First-principles data

According to r²SCAN, with HSE06's ε∞, TiTaVO6 (P42nm) has a highest zone-centre vibrational frequency including the LO shift of 844 cm^-1.

At the r²SCAN+U, with HSE06's ε∞ level, rhombohedral NiSiO₃ (R3̄, #148) shows a highest zone-centre vibrational frequency including the LO shift of 931 cm^-1.

At the r²SCAN+U, with HSE06's ε∞ level, Fe2VO5 (C2/c) shows a highest zone-centre vibrational frequency including the LO shift of 801 cm^-1 and a maximum refractive index n over all polarization directions of 2.55.

According to r²SCAN+U, with HSE06's ε∞, trirutile NiTa₂O₆ has a highest zone-centre vibrational frequency including the LO shift of 886 cm^-1 and a maximum refractive index n over all polarization directions of 2.26.

At the r²SCAN+U, with PBEsol+U's ε∞ level, orthorhombic GdTiMoO₆ (Pmc2₁, #26) shows a highest zone-centre vibrational frequency including the LO shift of 870 cm^-1 and a maximum refractive index n over all polarization directions of 2.80.

At the r²SCAN+U, with HSE06's ε∞ level, trigonal LiCr(TeO₃)₂ (P3, #143) shows a highest zone-centre vibrational frequency including the LO shift of 877 cm^-1.

According to r²SCAN, with HSE06's ε∞, monoclinic TiNbVO₆ (P2₁, #4) has a highest zone-centre vibrational frequency including the LO shift of 854 cm^-1 and a maximum refractive index n over all polarization directions of 2.50.

According to r²SCAN, with HSE06's ε∞, monoclinic Gd₅Sc₃O₁₂ (P2₁/c, #14) has a highest zone-centre vibrational frequency including the LO shift of 685 cm^-1.